Simulation summary

Compound, System, Method, Remark, Thermochemical threshold energy at 0 K [eV]
reaction InCl2I(g) + e⁻ → InCl2⁻(g) + I(g), -, ωB97M-V//ωB97X-D3(BJ), not checked against measurements, -0.75
gas-phase dissociative ionization e⁻ + AlH(nBu) → AlH⁺ + nBu + 2 e⁻, -, ωB97M-V//ωB97X-D3(BJ), not checked against measurements, 9.85
loss of F⁻ from InFI2 on gas-phase electron attachment to leave neutral InI2, -, CCSD(T)//ωB97X-D3(BJ), not checked against measurements, 1.16
reaction IrCl(NH2)(g) + e⁻ → Ir(NH2)⁻(g) + Cl(g), -, B2GP-PLYP-D3(BJ)//ωB97X-D3(BJ), not checked against measurements; a ground state's spin is unsure; spin-contaminated, 2.87
gas-phase dissociative electron attachment e⁻ + GaHMeCl → GaHMe⁻ + Cl, -, CCSD(T)//ωB97X-D3(BJ), not checked against measurements, 3.59
electron-impact fragmentation of RhOBr gas into the cation RhBr⁺ and the atomic anion O⁻, -, r2SCAN-D4//ωB97X-D3(BJ), not checked against measurements, 11.34
Ru(CO)⁻ + N2⁺ ion-pair channel of gas-phase Ru(CO)(N2) under electron impact, -, CCSD(T)//ωB97X-D3(BJ), not checked against measurements; spin-contaminated, 15.01
the gas-phase dissociative electron attachment e⁻ + TeCl(OiPr) → TeCl + OiPr⁻, -, CCSD(T)//ωB97X-D3(BJ), not checked against measurements, 0.59
gas-phase dissociative ionization e⁻ + AlMeF2 → AlMeF + F⁺ + 2 e⁻, -, B2GP-PLYP-D3(BJ)//ωB97X-D3(BJ), not checked against measurements, 24.14
process NCO(g) + e⁻ → CO(g) + N⁺(g) + 2e⁻, parent molecule: the neutral radical of the isocyanato ligand, B2GP-PLYP-D3(BJ)//ωB97X-D3(BJ), not checked against measurements, 16.92
electron-impact fragmentation of ReO2F2 gas into the cation ReOF2⁺ and the atomic anion O⁻, -, r2SCAN-D4//ωB97X-D3(BJ), not checked against measurements; a ground state's spin is unsure, 14.02
gas-phase dissociative electron attachment e⁻ + MoCp2Me2 → MoCp2Me + CH3⁻, -, PBE0-D3(BJ)//ωB97X-D3(BJ), not checked against measurements, 1.86
the gas-phase dissociative electron attachment e⁻ + SnF2Br2 → SnFBr2⁻ + F, -, ωB97M-V//ωB97X-D3(BJ), not checked against measurements, 0.50
process IrO2H(g) + e⁻ → Ir(O)H(g) + O⁺(g) + 2e⁻, -, B2GP-PLYP-D3(BJ)//ωB97X-D3(BJ), not checked against measurements, 19.90
gas-phase dissociative electron attachment e⁻ + InMe(SiH3) → In(SiH3) + CH3⁻, -, CCSD(T)//ωB97X-D3(BJ), not checked against measurements, 1.14
the gas-phase ion-pair formation e⁻ + Sb(OH) → Sb⁺ + OH⁻ + e⁻, -, ωB97M-V//ωB97X-D3(BJ), not checked against measurements; an atom's spin-orbit lowering may be too small, 9.93